| compound | symmetry | system | theory | remark | result |
|---|---|---|---|---|---|
| Na2LaBiTeS3 | Pm | +1% uniaxial strain along [001] | LDA | - | energy relative to the unstrained cell 0.506 meV/atom; uniaxial stress, positive in tension 0.561 GPa |
| anatase titania | I41/amd | applied [001]–[100] shear of +3% | CHGNet 0.3.0 (machine-learned potential) | - | energy relative to the unstrained cell 1.011 meV/atom; shear stress 0.899 GPa |
| CaC2-type barium peroxide | - | applied [001]–[110] shear of +4.5% | PBEsol | - | energy relative to the unstrained cell 3.158 meV/atom; shear stress 1.400 GPa |
| Hf2GaN | P63/mmc | +1.5% uniaxial strain along [1-100], other dimensions held | HSE06 | - | energy relative to the unstrained cell 3.332 meV/atom; uniaxial stress, positive in tension 4.540 GPa |
| ordered AlAs0.8Sb0.2 | I-4m2 | under uniaxial strain of +0.5% in the [001] direction | GFN1-xTB (tight binding) | - | energy relative to the unstrained cell 0.076 meV/atom; uniaxial stress, positive in tension 0.219 GPa |
| Ba2 Br6 K1 Na1 | R3 | +1.5% equibiaxial strain in (0001) | r²SCAN | - | energy relative to the unstrained cell 1.191 meV/atom; mean in-plane stress, positive in tension 0.326 GPa |
| ordered Ga0.5Al0.5P | R3m | +0.75% equibiaxial strain in (0001) | PET-OMAD-S (machine-learned potential) | - | energy relative to the unstrained cell 1.244 meV/atom; mean in-plane stress, positive in tension 1.299 GPa |
| ordered GaTe0.5Se0.5 | R3m | -1.5% equibiaxial strain in (0001) | optB88-vdW | - | energy relative to the unstrained cell 3.789 meV/atom; mean in-plane stress, positive in tension -1.324 GPa |
| Rb2LiRhBr6 | P-3m1 | +1% uniaxial strain along [11-20] | PBEsol | - | energy relative to the unstrained cell 0.200 meV/atom; uniaxial stress, positive in tension 0.216 GPa |
| trigonal Se | P3121 | -2% biaxial strain in the (0001) plane | PET-OMAD-S+D3(BJ) (machine-learned potential) | doubtful: it relaxed to a cell whose proportions differ from the given one's by over 8% | energy relative to the unstrained cell 2.888 meV/atom; mean in-plane stress, positive in tension -1.126 GPa |
| ScAl2N3 | P-6m2 | -1.5% uniaxial strain along [1-100] | r²SCAN | - | energy relative to the unstrained cell 1.347 meV/atom; uniaxial stress, positive in tension -2.446 GPa |
| zincblende beryllium selenide | F-43m | -0.8% equibiaxial strain in (110) | r²SCAN | - | energy relative to the unstrained cell 1.343 meV/atom; mean in-plane stress, positive in tension -1.504 GPa |
| O1 S1 Zn2 | I-42d | -1.2% equibiaxial strain in (100) | MACE-MPA-0 (machine-learned potential) | - | energy relative to the unstrained cell 1.294 meV/atom; mean in-plane stress, positive in tension -1.110 GPa |
| wurtzite boron phosphide | - | uniaxial [11-20] strain of +3%, laterally clamped | r²SCAN | - | energy relative to the unstrained cell 13.03 meV/atom; uniaxial stress, positive in tension 11.80 GPa |
| magnesium orthotitanate | P-3m1 | applied [1-100]–[0001] shear of +1.5% | PBEsol | - | energy relative to the unstrained cell 0.313 meV/atom; shear stress 0.596 GPa |
| Al3 Ni1 W2 | R-3m | under uniaxial strain of -3% in the [0001] direction | EAM (force field) | doubtful: it relaxed to a cell whose proportions differ from the given one's by over 8% | energy relative to the unstrained cell 7.844 meV/atom; uniaxial stress, positive in tension -5.444 GPa |
| antifluorite magnesium silicide | - | +2% equibiaxial strain in (110) | WC | - | energy relative to the unstrained cell 6.496 meV/atom; mean in-plane stress, positive in tension 2.416 GPa |
| stibnite Sb2S3 | Pnma | +1.5% biaxial strain in the (001) plane | rVV10 | - | energy relative to the unstrained cell 2.157 meV/atom; mean in-plane stress, positive in tension 0.886 GPa |
| cubic boron arsenide | - | applied [110]–[001] shear of +3.38% | r²SCAN | - | energy relative to the unstrained cell 7.694 meV/atom; shear stress 5.317 GPa |
| CsRbTe | P4/nmm | +3% biaxial strain in the (001) plane | PBEsol | - | energy relative to the unstrained cell 5.971 meV/atom; mean in-plane stress, positive in tension 0.600 GPa |
| As1 Cl5 Fr2 | I4mm | (001)-plane biaxial strain: +1.5%, cell clamped out of plane | r²SCAN+SOC | - | energy relative to the unstrained cell 1.089 meV/atom; mean in-plane stress, positive in tension 0.304 GPa |
| hexagonal tricobalt nitride | - | under uniaxial strain of -0.75% in the [0001] direction | HSE06 | doubtful | energy relative to the unstrained cell 0.193 meV/atom; uniaxial stress, positive in tension -0.759 GPa |
| MoN2 | P-6m2 | -3% biaxial strain in the (0001) plane | rVV10 | - | energy relative to the unstrained cell 35.44 meV/atom; mean in-plane stress, positive in tension -20.07 GPa |
| S2 Se4 Zr3 | P-3m1 | -2% equibiaxial strain in (0001) | LDA | - | energy relative to the unstrained cell 7.275 meV/atom; mean in-plane stress, positive in tension -2.489 GPa |
| lead metasilicate | Pm-3m | (001)-plane biaxial strain: -4.5%, cell clamped out of plane | r²SCAN | - | energy relative to the unstrained cell 74.93 meV/atom; mean in-plane stress, positive in tension -29.56 GPa |
| Al2 Ga1 P3 | I-4m2 | -1% equibiaxial strain in (001) | r²SCAN | - | energy relative to the unstrained cell 1.926 meV/atom; mean in-plane stress, positive in tension -1.484 GPa |
| 27R-silicon carbide | R3m | under uniaxial strain of -1.5% in the [1-100] direction | SOGGA | - | energy relative to the unstrained cell 3.424 meV/atom; uniaxial stress, positive in tension -7.045 GPa |
| ordered Cd0.4Zn0.6O | Cm | uniaxial [100] strain of +2.4%, laterally clamped | PBEsol | - | energy relative to the unstrained cell 4.643 meV/atom; uniaxial stress, positive in tension 4.649 GPa |
| Al1 Mn1 Ni1 W1 | F-43m | applied [001]–[110] shear of +4.5% | PET-OMat-S (machine-learned potential) | - | energy relative to the unstrained cell 8.462 meV/atom; shear stress 4.688 GPa |
| NaCl-type magnesium selenide | - | +3% equibiaxial strain in (110) | SCAN | - | energy relative to the unstrained cell 15.62 meV/atom; mean in-plane stress, positive in tension 4.014 GPa |
| La2 Pd1 Si3 | Pmm2 | +1% equibiaxial strain in (001) | PET-MAD-S 1.6 (machine-learned potential) | - | energy relative to the unstrained cell 1.574 meV/atom; mean in-plane stress, positive in tension 1.127 GPa |
| Al4P2AsSb | Amm2 | +1.5% biaxial strain in the (001) plane, other dimensions held | PET-OMat-S+D3(BJ) (machine-learned potential) | - | energy relative to the unstrained cell 5.165 meV/atom; mean in-plane stress, positive in tension 2.330 GPa |